First-principles data

Calculations on CaRuCoO6 [P-31m, no. 162] with PET-OMat-S (machine-learned potential) (remark: without LO-TO splitting) yield a highest optical phonon frequency at Γ of 624 cm⁻¹.
Calculations on Y5As [R-3m, no. 166] with LDA yield a volume of 28.8 Å^3/atom.
Calculations on LaTa2Sn2 [I4/mmm] (on the lattice of LaTa2Ge2) with r2SCAN yield a computed electronic band gap of 0.00 eV.
With r2SCAN, we obtain for Mg2Cd2S3Se [Cmm2] a volume of 24.8 Å^3/atom.
With PBEsol+DMFT, we obtain for TaCo2Al5 [I4/mmm, no. 139] a maximum long-time d-shell magnetic moment in the paramagnetic phase of 0.078 μB, a maximum instantaneous local moment of a d shell of 1.302 μB and a quasiparticle mass enhancement 1/Z of 1.283.
Calculations on Sn3Cu2AgS8 [R-3m, no. 166] with MS-B86bl yield a DOS within ~0.4 eV of E_F of 0.326 states/eV per atom.
With PBEsol, we obtain for CrWPt6 [P-6m2, no. 187] a bulk elastic modulus of 283 GPa.
Calculations on Ca2CrSbO6 [C2/m, no. 12] with r2SCAN (remark: doubtful) yield a directionally averaged hole effective mass (harmonic mean) of 2.307 m₀.
Calculations on TiMo15 [Pm-3m, no. 221] with PBEsol yield a Voigt–Reuss–Hill shear modulus of 125.8 GPa, a VRH Young's modulus of 326.9 GPa, an elastic constant C11 of 490.2 GPa, an elastic constant C12 of 162.9 GPa, an elastic constant C44 of 105.4 GPa and a Voigt-Reuss-Hill Poisson ratio ν_VRH of 0.300.
With HSE06, we obtain for Ti4PbSiN2 [P2/m, no. 10] a DOS within ~0.2 eV of E_F of 0.355 states/eV per atom.
With r2SCAN, we obtain for InGaAlP3 [I4mm] a volume of 19.3 Å^3/atom.
Calculations on wurtzite ZnTe [P63mc] with rMGGAC yield an electron effective mass m* of 0.24 m₀. Experiment gives ZnTe (F-43m) an electron mass of 0.12 m_e (weighted average over directions).
Calculations on SnPt2Se6 [C2/m, no. 12] (uniaxially strained by +1% along [010], zero transverse strain) with r2SCAN+D3(BJ) (remark: doubtful: a control may not isolate what it is meant to, or may not be quite as described) yield a directionally averaged hole effective mass (harmonic mean) of 0.479 m₀.
With SOGGA, we obtain for Ni8PdAuSn2 [P-1] (at 7.5 GPa) a DOS within ~0.4 eV of E_F of 1.216 states/eV per atom.
With PBEsol, we obtain for RuIr4Ni5 [P3m1, no. 156] a ρ_calc of 15.50 g/cm³, a mean nearest-neighbour distance of 2.518 Å, a lattice parameter a of 2.655 Å, a c of 20.42 Å and an average of the 12 shortest interatomic distances from the Ir site of 2.650 Å.
Calculations on C10H7F2N3O [P-1, no. 2] (at a pressure of 1.5 GPa) with r2SCAN+D3(BJ) (remark: doubtful) yield an electron effective mass m* of 8.86 m₀.
Calculations on BaCu2O2 [I4_1/amd, no. 141] with PBEsol (remark: doubtful) yield a one-third of the trace of the high-frequency dielectric tensor of 6.197 and a static refractive index n(0) averaged over directions of 2.490.
Calculations on FeCo5Ga4 [P4/mmm, no. 123] with SevenNet-0 (machine-learned potential) yield a volume of 11.9 Å^3/atom.
Calculations on Gd2CN2O2 [P-3m1, no. 164] with HSE06 yield a computed electronic band gap of 4.99 eV.
With PET-MAD-S 1.6 (machine-learned potential), we obtain for La4SeS3O4 [Cm, no. 8] (at a pressure of 2 GPa) a volume of 19.3 Å^3/atom.
With HSE06+BSE, we obtain for BaBe2ZnB2O6F2 [P-3, no. 147] (at a pressure of 4 GPa) a lowest direct exciton binding energy of 1.290 eV and a RI at 589 nm (incl. excitons) of 1.771.
With DD-r2SCANH, we obtain for Zn2SiO4-II (at a pressure of 2.5 GPa) a computed direct band gap of 6.288 eV. Measurements on Zn2SiO4 (willemite, R-3) at ambient pressure find a band gap of 5.4 eV.
With HSE06, we obtain for Zn4STe3 [P3m1, no. 156] a computed direct band gap of 1.404 eV.
Calculations on Ti8Ru3Cu5 [P4mm, no. 99] with PBEsol yield a DOS within ~0.4 eV of E_F of 0.991 states/eV per atom.